Simulation summary

ωB97X-D3(BJ) run on transition state of the gas-phase ligand exchange MoH2(EtCp)2 + SiH2Cl2 → MoH(EtCp)2Cl + SiH3Cl, singlet path finished: forming Si–H bond length = 1.49 Å, Mayer bond order of the developing silicon–hydrogen bond = 0.77